Calculated properties

According to PBEsol ΔSCF on r²SCAN+rVV10 geometries, a surface Hf atom (bonded to 6 O, and to Cl of the adsorbate; 1.6 Å below the adsorbate-free surface's top heavy atom; one of 2 alike) beside intact adsorbed NbCl5 on hydroxylated monoclinic HfO2(-111), with 2.3 terminal OH and 2.3 bridging OH per nm² (coverage 0.76 per nm²) (remark: its lab check passed, but had no case like this; a bond of the surface opens; less sure for a transition metal in a compound) has a Hf 4f7/2 core-level shift with respect to the substrate line of 0.16 eV.
At the HSE06 level, Be on Al's site next to S on N's site in wurtzite AlN in P63mc (charge +1, spin 1/2, about Cs symmetry, nucleus: N with 4 Al at 1.89 Å, 2.89 Å from the atom with the most spin) shows a ¹⁴N isotropic hyperfine coupling constant of 2.73 MHz, a ¹⁴N anisotropic hyperfine constant b (A∥ = a + 2b) of 2.22 MHz, a ¹⁴N quadrupole coupling constant e²qQ/h of 0.17 MHz, an electric field gradient asymmetry parameter of 0.76, a net unpaired spin inside the atomic Voronoi polyhedron of 0.038 electrons and a spin-up minus spin-down s occupation in the atom's PAW sphere of 0.002 electrons.
According to DD-r²SCAN, O-site S in α-quartz GeO2 (total magnetic moment 0 μB for q = +2 and 1 μB for q = +1, metastable configuration at q = +1) (remark: it has rearranged away from the named sites; the same atoms are lower as another defect) has a (2+/+) thermodynamic transition level above the valence band edge of 4.15 eV and a (2+/+) thermodynamic transition level below the conduction band edge of 3.67 eV.
According to optB86b-vdW on r²SCAN geometries, Sc on Si's site in NbSi2 in P6222 (remark: not checked against measurements) has a Sc impurity formation energy, referenced to bulk Sc and bulk Si of 1.16 eV.
According to r²SCAN, an In atom (bonded to 6 O; 2.55 Å from the defect) at interstitial H (charge -1; as a hydroxyl; nearest metals In at 2.5 Å, In at 2.5 Å, In at 2.8 Å, In at 3.0 Å and In at 3.3 Å) in indium gallium oxide (amorphous, 3 In per 1 Ga) (remark: such values missed their lab check, which had only other elements; a learned potential made the glass; it may ionize in a larger cell; metals trap two of the electrons, and in HSE06 such forms are almost never as stable as charge +1; includes a lasting rearrangement of the glass; the sign means little, as η is near 1) has a QCC C_Q for In-115 of -191 MHz and a quadrupolar asymmetry parameter η_Q of 0.95.
At the r²SCAN level, a free-standing (110) slab, 4.94 nm thick, of W in Im-3m, #229 (22 atomic layers thick, [001] transport direction, T = 300 K) (remark: not checked against measurements) shows a G_ball/W (ΔE_F = -0.2 eV) of 56.1 G₀/nm, a G_ball/W (ΔE_F = -0.1 eV) of 56.4 G₀/nm, a G_ball/W (ΔE_F = +0.1 eV) of 63.0 G₀/nm and a G_ball/W (ΔE_F = +0.2 eV) of 68.2 G₀/nm.
At the r²SCAN level, interstitial O near the interface of monoclinic HfO2(001) on amorphous SiO2 (0.1 Å into the amorphous SiO2 from interface 2, bonded to 2 Si at charge 0, bonded to 2 Si at charge -2) (remark: one site in one model; includes a wider rearrangement of the stack; the defect moves or rebonds away from this site; its depth differs with its charge; the same calculation in HSE06 missed its lab check) shows an effective correlation energy U_eff at charge state -1 of -1.92 eV.
At the r²SCAN level, an O atom (bonded to 2 In, 1 Ga and 1 Zn; to 1 In, 1 Ga and 1 Zn without the defect; 3.07 Å from the defect) at an O vacancy (charge +2; the missing O was bonded to 2 In and 2 Zn; nearest metals Zn at 1.8 Å, Zn at 2.0 Å, In at 2.4 Å, In at 2.4 Å and Ga at 3.1 Å) in In-Ga-Zn oxide (amorphous, 5:1:3 metal atomic ratio) (remark: not checked against measurements; a learned potential made the glass; includes a lasting rearrangement of the glass; without the cell's charged background, about 0.2 eV higher per unit of positive charge; with the core hole its sign may differ) shows an initial-state O 1s core-level binding energy shift relative to the O average in the defect-free film of 0.53 eV and an initial-state oxygen 1s core-electron binding energy minus that of the same atom without the defect of 0.05 eV.
According to r²SCAN, a Zn atom (bonded to 4 O; 3.78 Å from the defect) at an O vacancy holding one H (charge -1; as H on metal; the missing O was bonded to 1 Ga and 2 Zn; nearest metals Zn at 1.5 Å, Ga at 1.6 Å, Zn at 1.9 Å, Ga at 3.2 Å and Zn at 3.2 Å) in amorphous Ga-Zn oxide (Ga:Zn = 1:2) (remark: not checked against measurements; a learned potential made the glass; metals trap two of the electrons, and in HSE06 such forms are almost never as stable as charge +1; without the cell's charged background, about 0.2 eV higher per unit of positive charge; with the core hole its sign may differ) has an initial-state Zn 1s core-level binding energy shift relative to the Zn average in the defect-free film of -0.46 eV and an initial-state zinc 1s core-electron binding energy minus that of the same atom without the defect of -0.05 eV.
At the HSE06 on r²SCAN geometries level, an O atom (bonded to 1 In and 2 Ga; 2.95 Å from the defect) at an O vacancy holding one H (charge +1; as H on metal; the missing O was bonded to 2 Ga and 1 Zn; nearest metals Ga at 1.8 Å, Zn at 2.0 Å, Ga at 2.8 Å, Zn at 3.3 Å and Ga at 3.5 Å) in In-Ga-Zn oxide (amorphous, 1:3:2 metal atomic ratio) (remark: such values missed their lab check; a learned potential made the glass; includes a lasting rearrangement of the glass) shows a ¹⁷O quadrupole coupling constant (C_Q) of 5.58 MHz.
At the G0W0@ωB97X-D3(BJ)//ωB97X-D3(BJ) level, gaseous InMe(OMe)2 (name: dimethoxo(methyl)indium) (remark: not checked against measurements) shows a BE of occupied level 8 (levels counted from the highest, degeneracies grouped) of 14.7 eV, a BE of occupied level 9 (levels counted from the highest, degeneracies grouped) of 15.1 eV, a BE of occupied level 10 (levels counted from the highest, degeneracies grouped) of 15.8 eV, a BE of occupied level 11 (levels counted from the highest, degeneracies grouped) of 21.3 eV, a BE of occupied level 12 (levels counted from the highest, degeneracies grouped) of 22.3 eV and a BE of occupied level 13 (levels counted from the highest, degeneracies grouped) of 24.6 eV.
At the r²SCAN+rVV10 level, perovskite-type BaTiO3 in which 1 Ba are replaced by La and 1 Ba by K, per 8 formula units (stress-free monoclinic Cm phase, most stable ordering found, pseudocubic frame with a ≤ b ≤ c) (remark: not checked against measurements) shows a unit-cell edge length a of 3.975 Å, a unit-cell edge length b of 3.975 Å, a lattice parameter c of 3.985 Å, a V_cell/Z of 62.96 Å3, a mean interoctahedral B–X–B bond angle of 172.4 ° and a largest deviation of α, β or γ from 90° of 0.1 °.
At the r²SCAN level, the Mn_Cu + C_i defect complex in CuAl2 in I4/mcm, #140 (θ structure, 96-site cell, d = 2.15 Å, 2 host atoms neighbouring both, C with 4 Al neighbours) shows a shortest C-Al interatomic distance of 1.95 Å.
According to rev-vdW-DF2, the reaction Ta(CH3)3Cl2* + Al* → Ta(CH3)3Cl* + AlCl* on Al-terminated Al3Ta(110) precovered with 17.2 Al per nm² (1.4 nm² cell) (remark: this method missed its lab check on clean surfaces' barriers; a lower path, on which other bonds change too, may exist) has a ΔE‡ from the separately adsorbed reactants of 0.54 eV.
At the rev-vdW-DF2 level, C2 dissociation (C2* → 2 C*) on the mixed Al/Ru termination of RuAl(110) (remark: this method missed its lab check) shows an activation energy from the adsorbed reactant of 1.11 eV.
At the r²SCAN level, the complex formed by S-site Se and S-site Cl in 2H-MoS2 (2H polytype, at the measured lattice, charge +1, atom: Cl with 3 Mo at 2.46 Å, part of the defect) shows a ground-state Bader charge of Cl of -0.50 e.
At the LAK on r²SCAN geometries level, an In atom (bonded to 6 O; 3.77 Å from the defect) (the higher in coupling of 2 such) at an O vacancy holding two H (charge 0; as two H on metals; the missing O was bonded to 2 In and 1 Zn; nearest metals Zn at 2.0 Å, In at 2.2 Å, In at 2.5 Å, Zn at 2.7 Å and In at 3.5 Å) in amorphous In-Zn oxide (In:Zn = 5:1) (remark: such values missed their lab check, which had only other elements; a learned potential made the glass; includes a lasting rearrangement of the glass) shows a QCC C_Q for In-115 of 267 MHz.
According to HSE06 on r²SCAN geometries, an O atom (bonded to 3 Ga; to 1 In and 3 Ga without the defect; 2.95 Å from the defect) at an O vacancy (charge +2; the missing O was bonded to 2 Ga and 1 Zn; nearest metals Ga at 2.3 Å, Zn at 2.4 Å, Ga at 2.6 Å, Ga at 3.5 Å and Ga at 3.6 Å) in In-Ga-Zn oxide (amorphous, 1:4:1 metal atomic ratio) (remark: such values missed their lab check; a learned potential made the glass) has a ¹⁷O quadrupole coupling constant (C_Q) of 4.83 MHz.
According to HSE06 on r²SCAN geometries, an O atom (bonded to 3 Ga; 1.94 Å from the defect) at interstitial H (charge -1; as a hydroxyl; nearest metals Ga at 2.5 Å, Ga at 2.5 Å, Ga at 2.8 Å, Ga at 2.9 Å and Ga at 3.1 Å) in amorphous Ga2O3 (remark: such values missed their lab check; a learned potential made the glass; metals trap two of the electrons) has a ¹⁷O quadrupole coupling constant (C_Q) of 4.95 MHz.
According to r²SCAN, a (100) slab of TaN in Fm-3m, #225 (Ta site 0.28 Å under the highest atom of one surface, stepped slab, 15.4 Å thick, 3.11 × 6.22 Å² cell) (remark: in r2SCAN the structure is unstable, or nearly so, even before it's strained; may depend on the slab's thickness; r2SCAN probably overstates the clean faces' magnetism; the clean faces are a reconstruction, which may need heat to form; the slab has begun to turn into another phase) has a net Bader charge of 1.33 e and a shortest Ta-N interatomic distance of 2.225 Å.
At the r²SCAN with HSE06 band edges level, O-site Br in YAG (Y3Al5O12) in Ia-3d, #230 (remark: this method missed its lab check on levels) shows a ZPL of the conduction-band-to-defect transition (initial charge state +2) of 5.15 eV, a reorganisation energy λ for electron capture by a centre of charge +2 of 1.17 eV, a mean phonon energy ħω for electron capture at q = +2 of 60 meV, a classical barrier height E_b for radiationless electron capture at defect charge +2 of 3.38 eV and a luminescence band width at 300 K for capture of an electron by the defect with charge +2 of 0.69 eV.
According to r²SCAN, an O atom (bonded to 3 In; 3.98 Å from the defect) at interstitial H (charge -1; as H on metal; nearest metals Zn at 1.6 Å, Zn at 1.7 Å, In at 2.9 Å, In at 2.9 Å and Zn at 3.0 Å) in amorphous In-Ga-Zn oxide (In:Ga:Zn = 1:1:4) (remark: such values missed their lab check; a learned potential made the glass; usually not the lowest form at this charge) has a ¹⁷O quadrupole coupling constant (C_Q) of 3.96 MHz and a quadrupolar asymmetry parameter η_Q of 0.45.
According to r²SCAN+rVV10, the etch step *Ru + *OH + HF(g) → *Ru-F + H2O(g) (HF turning OH into H2O; once the site has reacted with 1 HF) on RuO2(110) at zero adsorbate coverage (1.18 nm² surface cell) (remark: not checked against measurements; no saddle was found; r2SCAN+rVV10's magnetism here may be an artefact; the barrier from the intact adsorbed state is unknown) has an activation barrier from the start of the path of 0.00 eV.
At the r²SCAN+rVV10 level, the reaction Si-O + H2S → Si-SH + H-O of one molecule with one Si-O bond in hydrogen-free silicon oxycarbide glass with 9 atomic percent carbon (simulated as Si42C10O64) (single typical site: bond length 1.66 Å, Si under attack with 3 O and 1 C neighbors, departing O with 2 Si neighbors and a bond angle of 129°) (remark: the glass is a bond-switching model; a higher saddle may lie on the way) shows a calculated E_LUMO − E_HOMO at Γ for the TS cell of 4.43 eV.